Simulation summary

## Nb2W3Mo4 intermetallic (space group P-3m1), (0001) facet, 16.6 Å thick
mBEEF results
remark: doubtful: it includes the strain energy of another functional's geometry
γ_surf: 3.35 J/m2

## LaYInGa intermetallic (space group P4mm), (110) facet, 7.8 Å thick
DFT (r2SCAN) results
γ_surf: 0.96 J/m2

## BaSrAu4 intermetallic (space group Immm), (100) facet, 7.1 Å thick
DFT (PBEsol) results
γ_surf: 0.80 J/m2

## InAuAs2 (space group C2/m), (010) surface, 3.7 Å film
HISS results
remark: doubtful: it includes the strain energy of another functional's geometry
γ_surf: 0.49 J/m2

## NbWSi2C4(11-20) surface (space group P3m1), 7.8 Å thick
PET-OMat-S (machine-learned potential) results
γ_surf: 1.84 J/m2

## FrVTe2 (francium vanadium telluride) (space group C2/c), (001) facet, 8.5 Å thick
DFT (r2SCAN) results
γ_surf: 0.37 J/m2

## Nb2CSb(11-20) surface (space group R-3m), 11.4 Å thick
r2SCAN+SOC results
remark: doubtful: it includes the strain energy of another functional's geometry
γ_surf: 1.91 J/m2

## YAgOSe(11-20) surface (space group R-3m), 9.9 Å thick
DFT (PBEsol) results
γ_surf: 0.58 J/m2

## ScTi2PtN (scandium titanium platinum nitride) (space group I4/mcm), (100) facet, 8.5 Å thick
hybrid DFT (HSE06) results
remark: doubtful: it includes the strain energy of another functional's geometry
γ_surf: 2.14 J/m2

## Ti4InGeN2(11-20) surface (space group P-6m2), 7.6 Å thick
r2SCAN+SOC results
remark: doubtful: it includes the strain energy of another functional's geometry
γ_surf: 1.90 J/m2

## MgY2Ag intermetallic (space group P4/mmm), (110) facet, 13.0 Å thick
DFT-LDA results
remark: doubtful: it includes the strain energy of another functional's geometry
γ_surf: 1.12 J/m2

## YNi4ZnSn2 (space group R-3m), (11-20) surface, 10.5 Å film
hybrid DFT (HSE06) results
remark: doubtful: it includes the strain energy of another functional's geometry
γ_surf: 1.33 J/m2

## NbWMo2 intermetallic (space group Immm), (100) facet, 9.5 Å thick
DFT (r2SCAN) results
γ_surf: 3.66 J/m2

## CaZrO3 (calcium zirconate) (space group R-3), (10-11) facet, 9.2 Å thick
hybrid DFT (HSE06) results
γ_surf: 1.27 J/m2

## SnTaNbO6 (tin tantalum niobium oxide) (space group Cm), (010) facet, 5.8 Å thick
DFT (PBEsol) results
γ_surf: 0.58 J/m2

## Pd8Sn (space group I4/mmm), (110) surface, 5.9 Å film
DFT (r2SCAN) results
γ_surf: 1.70 J/m2

## MoCoNi2Si5 (molybdenum cobalt nickel silicide) (space group Imm2), (010) facet, 5.7 Å thick
DFT (PBEsol) results
γ_surf: 1.87 J/m2

## TiRu3Al2 intermetallic (space group Cmmm), (010) facet, 6.3 Å thick
hybrid DFT (HSE06) results
remark: doubtful: it includes the strain energy of another functional's geometry
γ_surf: 2.32 J/m2

## InGa2Al3P6 (indium gallium aluminum phosphide) (space group C2), (100) facet, 17.6 Å thick
N12-SX results
remark: doubtful: it includes the strain energy of another functional's geometry
γ_surf: 0.91 J/m2

## BaPdAgZn intermetallic (space group R3m), (11-20) facet, 9.0 Å thick
DFT (r2SCAN) results
γ_surf: 0.73 J/m2

## MnCoGe (space group P63/mmc), (10-10) surface, 10.4 Å film
PET-OMat-S (machine-learned potential) results
γ_surf: 1.78 J/m2

## Sr5Sn2 intermetallic (space group C2/c), (001) facet, 4.2 Å thick
DFT (PBEsol) results
γ_surf: 0.50 J/m2

## Mg2PtSn intermetallic (space group P63/mmc), (0001) facet, 16.9 Å thick
hybrid DFT (HSE06) results
remark: doubtful: it includes the strain energy of another functional's geometry
γ_surf: 0.97 J/m2

## CuIn3 intermetallic (space group P21/m), (010) facet, 3.9 Å thick
DFT (PBEsol) results
γ_surf: 0.90 J/m2